DFT results

r2SCAN run on Li8CeO6 (R-3) finished: max. phonon frequency = 735 1/cm, zone-center wavenumber νLO of the highest longitudinal mode = 725 1/cm, average phonon wavenumber = 381 1/cm, Debye characteristic temperature from the first moment of the phonon spectrum = 731 K, largest frequency gap in the phonon band structure = 55 1/cm, zero-point energy = 70.9 meV atom⁻¹
r2SCAN run on KLa2TaO6 (C2/m) finished: max. phonon frequency = 839 1/cm, zone-center wavenumber νLO of the highest longitudinal mode = 839 1/cm, average phonon wavenumber = 301 1/cm, Debye characteristic temperature from the first moment of the phonon spectrum = 578 K, largest frequency gap in the phonon band structure = 65 1/cm, zero-point energy = 56.0 meV atom⁻¹
r²SCAN+rVV10 run on Sr3BiP (Pnma) finished: max. phonon frequency = 281 1/cm, zone-center wavenumber νLO of the highest longitudinal mode = 281 1/cm, average phonon wavenumber = 118 1/cm, Debye characteristic temperature from the first moment of the phonon spectrum = 226 K, largest frequency gap in the phonon band structure = 50 1/cm, zero-point energy = 21.9 meV atom⁻¹
r2SCAN run on ReLi₅N₄ (#59) finished: max. phonon frequency = 965 1/cm, average phonon wavenumber = 433 1/cm, Debye characteristic temperature from the first moment of the phonon spectrum = 830 K, largest frequency gap in the phonon band structure = 201 1/cm, zero-point energy = 80.5 meV atom⁻¹, specific heat capacity at constant volume cV (T = 298 K) = 0.629 J g⁻¹ K⁻¹
r²SCAN+rVV10 run on C₈H₁₁FeO₅ (#11) finished: max. phonon frequency = 3776 1/cm
r2SCAN run on Cd₂P₃Cl (#15) finished: max. phonon frequency = 470 1/cm, average phonon wavenumber = 208 1/cm, Debye characteristic temperature from the first moment of the phonon spectrum = 400 K, largest frequency gap in the phonon band structure = 76 1/cm, zero-point energy = 38.7 meV atom⁻¹, specific heat capacity at constant volume cV (T = 298 K) = 0.379 J g⁻¹ K⁻¹
r2SCAN run on α-VAgO₃ finished: max. phonon frequency = 945 1/cm, zone-center wavenumber νLO of the highest longitudinal mode = 944 1/cm, average phonon wavenumber = 338 1/cm, Debye characteristic temperature from the first moment of the phonon spectrum = 649 K, largest frequency gap in the phonon band structure = 91 1/cm, zero-point energy = 62.9 meV atom⁻¹
r2SCAN run on TaO (#221) (remark: may be too low, without LO-TO splitting) finished: max. phonon frequency = 643 1/cm
r²SCAN+rVV10 run on CaO₂H₂ (#164) finished: max. phonon frequency = 3803 1/cm, zone-center wavenumber νLO of the highest longitudinal mode = 3803 1/cm
r²SCAN+rVV10 run on VRbP₂S₇ (#5) finished: max. phonon frequency = 630 1/cm, zone-center wavenumber νLO of the highest longitudinal mode = 626 1/cm, average phonon wavenumber = 253 1/cm, Debye characteristic temperature from the first moment of the phonon spectrum = 486 K, largest frequency gap in the phonon band structure = 59 1/cm, zero-point energy = 47.1 meV atom⁻¹
r2SCAN run on rock-salt InAs (Fm-3m) finished: max. phonon frequency = 172 1/cm, average phonon wavenumber = 100 1/cm, Debye characteristic temperature from the first moment of the phonon spectrum = 192 K, largest frequency gap in the phonon band structure = 0 1/cm, zero-point energy = 18.6 meV atom⁻¹, specific heat capacity at constant volume cV (T = 298 K) = 0.257 J g⁻¹ K⁻¹; vs experimental value: InAs (sphalerite, F-43m): Debye temperature = 249 K (0 K)
r2SCAN run on Ag₂LaF₆ (#12) (remark: has imaginary modes; may be too low, without LO-TO splitting) finished: max. phonon frequency = 430 1/cm
r2SCAN run on TaGaBa₂O₆ (#225) finished: max. phonon frequency = 789 1/cm, average phonon wavenumber = 308 1/cm, Debye characteristic temperature from the first moment of the phonon spectrum = 592 K, largest frequency gap in the phonon band structure = 99 1/cm, zero-point energy = 57.4 meV atom⁻¹, specific heat capacity at constant volume cV (T = 298 K) = 0.326 J g⁻¹ K⁻¹
r²SCAN+U run on α-VO(TeO3) (P21/c) finished: max. phonon frequency = 860 1/cm, zone-center wavenumber νLO of the highest longitudinal mode = 860 1/cm, average phonon wavenumber = 377 1/cm, Debye characteristic temperature from the first moment of the phonon spectrum = 722 K, largest frequency gap in the phonon band structure = 27 1/cm, zero-point energy = 70.0 meV atom⁻¹
r²SCAN+U run on CrDyO₃ (#62) finished: max. phonon frequency = 710 1/cm, average phonon wavenumber = 365 1/cm, Debye characteristic temperature from the first moment of the phonon spectrum = 700 K, largest frequency gap in the phonon band structure = 86 1/cm, zero-point energy = 67.8 meV atom⁻¹, specific heat capacity at constant volume cV (T = 298 K) = 0.360 J g⁻¹ K⁻¹
r2SCAN run on MgSr₃Ge₂ (#72) finished: max. phonon frequency = 237 1/cm, zone-center wavenumber νLO of the highest longitudinal mode = 236 1/cm, average phonon wavenumber = 123 1/cm, Debye characteristic temperature from the first moment of the phonon spectrum = 236 K, largest frequency gap in the phonon band structure = 0 1/cm, zero-point energy = 22.9 meV atom⁻¹